gas-phase dissociation ReO3(OMe) → ReO3 + OCH3 / B2GP-PLYP-D3(BJ)//ωB97X-D3(BJ) (remark: not checked against measurements) / bond dissociation energy at 0 K 4.39 eV
gas-phase dissociation Te(NMe2)(OH) → Te(NMe2) + OH / r2SCAN-D4//ωB97X-D3(BJ) (remark: not checked against measurements) / bond dissociation energy at 0 K 2.59 eV
removal of one chlorine atom from an isolated SiFClBr molecule to leave SiFBr / CCSD(T)//ωB97X-D3(BJ) (remark: not checked against measurements) / bond dissociation energy at 0 K 2.72 eV
the gas-phase dissociation HfH3 → HfH2 + H / B2GP-PLYP-D3(BJ)//ωB97X-D3(BJ) (remark: not checked against measurements) / bond dissociation energy at 0 K 3.16 eV
gas-phase dissociation Hf(NH2)2(NMe2) → Hf(NH2)2 + NMe2 / PBE0-D3(BJ)//ωB97X-D3(BJ) (remark: not checked against measurements; the spin-orbit correction may lower a closed shell slightly too much) / bond dissociation energy at 0 K 3.85 eV
removal of SiH₃ from gaseous Bi(SiH₃)₃ to leave Bi(SiH₃)₂ / ωB97M-V//ωB97X-D3(BJ) (remark: not checked against measurements) / bond dissociation energy at 0 K 2.32 eV
removal of one hydrogen atom from an isolated HfH₂F molecule to leave HfHF / r2SCAN-D4//ωB97X-D3(BJ) (remark: not checked against measurements; a structure keeps a stray imaginary mode) / bond dissociation energy at 0 K 3.25 eV
removal of one fluorine atom from an isolated IrOF molecule to leave IrO / r2SCAN-D4//ωB97X-D3(BJ) (remark: not checked against measurements; a ground state's spin is unsure) / bond dissociation energy at 0 K 5.43 eV
gas-phase dissociation AcOtBu → CH3C(O)OC(CH3)2 + CH3, parent molecule: tert-butyl acetate / r2SCAN-D4//ωB97X-D3(BJ) (remark: not checked against measurements) / bond dissociation energy at 0 K 3.30 eV
removal of one fluorine atom from an isolated CFBr₂ molecule to leave CBr₂ / CCSD(T)//ωB97X-D3(BJ) (remark: not checked against measurements) / bond dissociation energy at 0 K 4.12 eV
reaction OsCl(g) → Os(g) + Cl(g) / ωB97M-V//ωB97X-D3(BJ) (remark: not checked against measurements; includes a large, rough spin-orbit shift) / bond dissociation energy at 0 K 3.53 eV
the gas-phase dissociation iPrCpH → C5H5 (SMILES [C]1=CC=CC1) + iPr, parent molecule: 1-isopropylcyclopentadiene / r2SCAN-D4//ωB97X-D3(BJ) (remark: not checked against measurements) / bond dissociation energy at 0 K 4.04 eV